Computed values

* SnSi3Ge4 (Pm), neutral Ge vacancy (next to 2 Ge and 2 Sn), 32-atom cell, from the pure elements: DFT-PBE (remark: doubtful) formation energy 0.79 eV
* Al1 C1 W1 Zr1 (P6̄m2, no. 187), neutral missing carbon atom (v_C), 32-atom simulation cell, with respect to the elemental phases: DFT (r2SCAN) (remark: doubtful: it includes the strain energy of another functional's geometry) formation energy 2.15 eV
* zirconium(IV) sulfide (ZrS₂) (P3̄m1, no. 164), neutral copper interstitial defect (Cuᵢ), in-plane strain: -4.5% biaxial, plane: (0001), cell size: 27 atoms, μ_S at the S-rich limit: PET-OMat-S+D3(BJ) (machine-learned potential) formation energy -0.33 eV
* In2PSb (P3m1), neutral P-on-In antisite (next to 1 P and 3 Sb), 36-atom cell, from the pure elements: DFT (LDA) formation energy 1.52 eV